- C34H22S4 (space group C2/m), 1.5 GPa: DFT-LDA mean electron mass 1.58 m_e
- K2BrI (space group P4/mmm): GGA-PBEsol density 3.024 g/cm³, mean distance to the nearest neighbour 3.395 Å, lattice constant a 4.801 Å, lattice constant c 6.789 Å, mean distance from the K site to its 6 nearest neighbours 3.395 Å
- TaNi2Al5 (space group I4/mmm): HISS volume 14 Å³/atom
- MoTiSSe3 (space group Pm): PBEsol+DMFT largest lasting moment of a d shell in the paramagnet 0.388 μB, largest instantaneous moment of a d shell 1.849 μB, mass enhancement of the quasiparticles 1.243